r²SCAN+rVV10 gives the etch step (*Si)3SiCl + F(g) → Si-F-Si, with the radical bridging the two atoms whose bond has parted (F• breaking the Si-Si back bond) on Si(111) with one Cl on each top Si atom (simulation cell with a 1.15 nm² cross-section parallel to the surface) (remark: not checked against measurements; its electronic state is in doubt) a reaction energy relative to the separated reactants of -2.43 eV.

r²SCAN+rVV10 predicts that one He atom in non-crystalline MgSiO3 (guest in the most stable position of one cell, its centre 2.37 Å from the nearest atom of the empty glass, nearest guest–host pair He–O at 2.48 Å) (remark: not checked against measurements; a learned potential made the glass) has an insertion energy (from the gas phase, negative when bound) of 0.09 eV and a zero-point energy correction to the solution energy of 0.04 eV.

DD-r²SCAN predicts that the silicon–vacancy complex (Si_Al–Va_As) in zinc-blende AlAs (charge-state-specific ground-state geometry) (remark: not checked against measurements) has an algebraically smallest eigenvalue of P_ij, the elastic dipole tensor, in the -1 charge state with E_F at the valence-band edge (positive if the crystal expands) of -24.8 eV, an intermediate principal component of the defect elastic dipole in charge state -1, Fermi energy at the valence-band maximum, positive for a defect that expands the host of -11.0 eV and a largest principal elastic dipole component, q = -1, Fermi level referenced to and set at the VBM (positive sign for lattice dilation) of -3.3 eV.

HISS predicts that the titanium–vacancy complex (Ti_Hf–Va_O) in m-HfO2 (at the O site with 3 Hf neighbors (average distance 2.08 Å), spin moment 0 μB in the +2 charge state and 1 μB in the +1 charge state) (remark: such values missed their lab check) has a ΔE_rel at q = +2, initial geometry q = +1 of 1.16 eV, a Huang–Rhys S of the final charge state +2 after a vertical transition at the geometry of charge state +1 of 21, an effective phonon energy ħΩ in charge state +2, along the +2/+1 configuration coordinate of 51 meV, a ΔE_rel at q = +1, initial geometry q = +2 of 1.17 eV, a Huang–Rhys S of the final charge state +1 after a vertical transition at the geometry of charge state +2 of 22 and an effective phonon energy ħΩ in charge state +1, along the +2/+1 configuration coordinate of 48 meV.

r2SCAN meta-GGA predicts that an O atom (bonded to 3 In; 3.32 Å from the defect) at an O vacancy with one H 2.5 Å away (charge -1; as H on metal; the missing O was bonded to 2 In, 1 Ga and 1 Zn; the metals nearest to the vacant site are In at 1.6 Å, Ga at 1.7 Å, Zn at 2.3 Å, In at 2.6 Å and In at 3.5 Å) in a-InGaZnO (In:Ga:Zn = 2:3:1) (remark: such values missed their lab check; a learned potential made the glass; metals trap two of the electrons, and in HSE06 such forms are almost never as stable as charge +1) has a ¹⁷O quadrupole coupling C_Q (eQV_zz/h) of 4.72 MHz and an asymmetry η_Q of the quadrupole coupling tensor of 0.39.

r²SCAN+rVV10 gives an isolated H2 molecule on free-standing monolayer 1H-MoTe2 with one missing Te atom in the upper face (weakly bound on the upper side, at its physisorption minimum) (remark: the molecule can also react with the sheet) a height of its centre of mass above the sheet's mid-plane of 3.96 Å, an in-plane separation between the molecular center of mass (COM) and the center of the defect of 0.02 angstrom, a tilt angle of the molecular axis from the sheet normal of 7 degrees, a QTAIM charge of the molecule of -0.02 e, a minimum molecule–sheet distance d(H_mol–Te_sheet) of 3.78 angstrom and a H–H bond length of the molecule of 0.746 angstrom.

rev-vdW-DF2 predicts that the band of the O-H stretch of hydrogen-bonded OH bonded to Si (one mode per cell) at the reacting site after the step O-Hf(OMe)3* → O-HfH(OMe)2* + H2C=O (earlier: Hf(OMe)4 monomer binds at O-H and loses OMe as MeOH) on (101)-oriented alpha-cristobalite SiO2 with 4.9 Q3 Si-OH surface sites per nm² (cell covering 1.6 square nanometres) (remark: such values missed their lab check in r2SCAN+rVV10; the product may have lower forms) has a harmonic wavenumber of 3122 cm⁻¹.

r²SCAN+rVV10//rev-vdW-DF2 predicts that NO adsorbed on Rh(111) already carrying 9.9 CO adsorbates per square nanometre (1.01 nm² of surface per periodic cell) (remark: the same calculation in rev-vdW-DF2 missed its lab check on clean surfaces; the slab's lower magnetic state isn't used) has a chemisorption or physisorption energy (negative if bound) of -2.22 eV and an adsorption energy difference from the bare surface (positive if weaker) of 0.55 eV.